compound	symmetry	method	result
α-BaCaAlF7	-	DFT-r2SCAN	rms displacement u_rms of Al along [100] at T = 298 K 0.082 angstrom; root-mean-square displacement of aluminum atoms along b at 298 K 0.083 angstrom; rms vibrational amplitude of aluminum in the c direction at 298 K 0.077 angstrom; rms displacement u_rms of F along [100] at T = 298 K 0.111 angstrom; root-mean-square displacement of fluorine atoms along b at 298 K 0.113 angstrom; rms vibrational amplitude of fluorine in the c direction at 298 K 0.110 angstrom
Mg2HfSnO6	R3	DFT-r2SCAN	Fröhlich polaron constant α of conduction electrons 1.68; polaron binding energy E_pol (electron) 134 meV; electron polaron mass 0.59 m₀; average energy of the polar longitudinal-optic modes 78 meV